DFT results

β-B2O3 (space group #36) by r2SCAN, for one domain at 0 K -> abs(d_33) 1.6 pC/N
Na2GeO3 (space group #36) by r2SCAN, for one domain at 0 K -> abs(d_33) 14.3 pC/N
BaGeP2Se6 (space group #4) by r2SCAN+rVV10, for one domain at 0 K -> abs(d_33) 0.0 pC/N
Ba4H4ICl3 (space group #99) by r2SCAN+rVV10, for one domain at 0 K -> abs(d_33) 13.9 pC/N
KNO3 (space group R3m) by r2SCAN, for one domain at 0 K -> abs(d_33) 25.9 pC/N
orthorhombic ZnCl2 by r2SCAN+rVV10, for one domain at 0 K -> abs(d_33) 9.4 pC/N
CaLaNSe (space group R3m) by r2SCAN, for one domain at 0 K -> abs(d_33) 0.2 pC/N
Mg5ScAl7Si5N18 (space group P1) by r2SCAN, for one domain at 0 K -> abs(d_33) 7.6 pC/N